When YCuAl5 (P4/mmm) is calculated with MACE-MPA-0 (machine-learned potential), the elastic stiffness constant C44 is 55.41 GPa, the ν_VRH is 0.209, the polycrystalline P-wave velocity is 6.437 km s⁻¹, the shear sound speed (polycrystalline) is 3.903 km s⁻¹ and the θ_D^el is 490.5 K.

When tetragonal Hf3Rh2Ti (P4/mmm) is calculated with PET-MAD-S 1.6 (machine-learned potential), the elastic stiffness constant C44 is 59.98 GPa, the ν_VRH is 0.345, the polycrystalline P-wave velocity is 3.903 km s⁻¹, the shear sound speed (polycrystalline) is 1.898 km s⁻¹ and the θ_D^el is 242.4 K.

We ran MACE-MPA-0+D3(BJ) (machine-learned potential) on tetragonal Br4CsGeRb (I4mm) and found that its elastic stiffness constant C44 is 3.53 GPa, its ν_VRH is 0.305, its polycrystalline P-wave velocity is 2.619 km s⁻¹, its shear sound speed (polycrystalline) is 1.386 km s⁻¹ and its θ_D^el is 137.0 K.

When rhombohedral Hg4STe3 (R3m) is calculated with PET-OMat-S (machine-learned potential), the elastic stiffness constant C44 is 12.42 GPa, the ν_VRH is 0.330, the polycrystalline P-wave velocity is 2.700 km s⁻¹, the shear sound speed (polycrystalline) is 1.361 km s⁻¹ and the θ_D^el is 139.7 K.

We ran PET-OMat-S+D3(BJ) (machine-learned potential) on rhombohedral HgS3SeZn3 (R3m) and found that its elastic stiffness constant C44 is 21.60 GPa, its ν_VRH is 0.331, its polycrystalline P-wave velocity is 4.295 km s⁻¹, its shear sound speed (polycrystalline) is 2.161 km s⁻¹ and its θ_D^el is 258.6 K.

When trigonal HgMgTe4Zn2 (P3m1) is calculated with PET-OMat-S (machine-learned potential), the elastic stiffness constant C44 is 13.88 GPa, the ν_VRH is 0.313, the polycrystalline P-wave velocity is 3.251 km s⁻¹, the shear sound speed (polycrystalline) is 1.698 km s⁻¹ and the θ_D^el is 177.1 K.

We ran PBEsol on rhombohedral As7Ga4In3 (R3m) and found that its elastic stiffness constant C44 is 29.80 GPa, its ν_VRH is 0.271, its calculated Vickers hardness (empirical relation) is 5.006 GPa, its polycrystalline P-wave velocity is 4.406 km s⁻¹, its shear sound speed (polycrystalline) is 2.468 km s⁻¹ and its θ_D^el is 279.6 K.

When hexagonal Al3CuGa2Mg3 (P-62m) is calculated with SevenNet-0 (machine-learned potential), the elastic stiffness constant C44 is 12.54 GPa, the ν_VRH is 0.399, the polycrystalline P-wave velocity is 4.716 km s⁻¹, the shear sound speed (polycrystalline) is 1.937 km s⁻¹ and the θ_D^el is 248.7 K.

We ran PET-MAD-S 1.6 (machine-learned potential) on tetragonal AsPd5Sn (P4/mmm) and found that its elastic stiffness constant C44 is 51.08 GPa, its ν_VRH is 0.353, its polycrystalline P-wave velocity is 4.324 km s⁻¹, its shear sound speed (polycrystalline) is 2.064 km s⁻¹ and its θ_D^el is 272.8 K.

When tetragonal Co4Ni (I4/m) is calculated with PET-OMat-S (machine-learned potential), the elastic stiffness constant C44 is 139.2 GPa, the Γ-point frequency of the computational cell's topmost phonon branch is 244.2 cm^-1, the ν_VRH is 0.263, the polycrystalline P-wave velocity is 5.719 km s⁻¹, the shear sound speed (polycrystalline) is 3.241 km s⁻¹ and the θ_D^el is 485.0 K.

We ran PBEsol on cubic Cu3LiSe4Ti (P-43m) and found that its elastic stiffness constant C44 is 17.84 GPa, its ν_VRH is 0.324, its polycrystalline P-wave velocity is 3.935 km s⁻¹, its shear sound speed (polycrystalline) is 2.007 km s⁻¹ and its θ_D^el is 246.6 K.

We ran MACE-MPA-0 (machine-learned potential) on AlHf2N MAX phase (P63/mmc) and found that its elastic stiffness constant C44 is 97.47 GPa, its ν_VRH is 0.256, its polycrystalline P-wave velocity is 4.986 km s⁻¹, its shear sound speed (polycrystalline) is 2.854 km s⁻¹ and its θ_D^el is 377.4 K.

When tetragonal Ru2SiV (P4/mmm) is calculated with PET-OMAD-S (machine-learned potential), the elastic stiffness constant C44 is 143.2 GPa, the ν_VRH is 0.293, the polycrystalline P-wave velocity is 6.874 km s⁻¹, the shear sound speed (polycrystalline) is 3.716 km s⁻¹ and the θ_D^el is 530.2 K.

When CuTl2PS2 (I-4m2) is calculated with PET-OMat-S (machine-learned potential), the elastic stiffness constant C44 is 31.02 GPa, the ν_VRH is 0.314, the polycrystalline P-wave velocity is 3.602 km s⁻¹, the shear sound speed (polycrystalline) is 1.877 km s⁻¹ and the θ_D^el is 214.6 K.

When HfSeH2 (R3m) is calculated with PET-OMAD-S (machine-learned potential), the elastic stiffness constant C44 is 77.82 GPa, the ν_VRH is 0.195, the polycrystalline P-wave velocity is 5.200 km s⁻¹, the shear sound speed (polycrystalline) is 3.200 km s⁻¹ and the θ_D^el is 464.5 K.

We ran PET-MAD-S 1.6 (machine-learned potential) on TlGaF4 (P4/mmm) and found that its elastic stiffness constant C44 is 6.18 GPa and its ν_VRH is 0.350.

We ran PET-OMAD-S (machine-learned potential) on rhombohedral N2SrTi (R-3m) and found that its elastic stiffness constant C44 is 123.8 GPa, its ν_VRH is 0.228, its polycrystalline P-wave velocity is 7.560 km s⁻¹, its shear sound speed (polycrystalline) is 4.487 km s⁻¹ and its θ_D^el is 638.2 K.

We ran MACE-MPA-0 (machine-learned potential) on tetragonal CaNNiP (P4/nmm) and found that its elastic stiffness constant C44 is 77.16 GPa, its ν_VRH is 0.255, its polycrystalline P-wave velocity is 6.860 km s⁻¹, its shear sound speed (polycrystalline) is 3.932 km s⁻¹ and its θ_D^el is 542.8 K.

When ZnMg4Se2Te3 (I-4m2) is calculated with MACE-MPA-0 (machine-learned potential), the elastic stiffness constant C44 is 22.20 GPa, the ν_VRH is 0.331, the polycrystalline P-wave velocity is 4.059 km s⁻¹, the shear sound speed (polycrystalline) is 2.038 km s⁻¹ and the θ_D^el is 218.1 K.

We ran SevenNet-0 (machine-learned potential) on trigonal F6FeInSr (P3m1) and found that its elastic stiffness constant C44 is 4.23 GPa and its ν_VRH is 0.410.

We ran Stillinger-Weber (force field) on trigonal Cd3HgSe2Te2 (P3m1) and found that its elastic stiffness constant C44 is 20.21 GPa, its ν_VRH is 0.296, its polycrystalline P-wave velocity is 3.455 km s⁻¹, its shear sound speed (polycrystalline) is 1.858 km s⁻¹ and its θ_D^el is 197.3 K.

We ran PET-MAD-S 1.6 (machine-learned potential) on tetragonal Cd2Mg2S5Zn (I-4m2) and found that its elastic stiffness constant C44 is 29.01 GPa, its ν_VRH is 0.352, its polycrystalline P-wave velocity is 4.976 km s⁻¹, its shear sound speed (polycrystalline) is 2.380 km s⁻¹ and its θ_D^el is 280.0 K.

We ran MACE-MPA-0 (machine-learned potential) on tetragonal CaNNbO2 (P4mm) and found that its elastic stiffness constant C44 is 48.71 GPa, its ν_VRH is 0.304, its polycrystalline P-wave velocity is 6.157 km s⁻¹, its shear sound speed (polycrystalline) is 3.270 km s⁻¹ and its θ_D^el is 452.8 K.

When SrYRu2Si2 (P4mm) is calculated with PET-OMat-S (machine-learned potential), the elastic stiffness constant C44 is 31.85 GPa, the ν_VRH is 0.191, the polycrystalline P-wave velocity is 4.267 km s⁻¹, the shear sound speed (polycrystalline) is 2.637 km s⁻¹ and the θ_D^el is 310.6 K.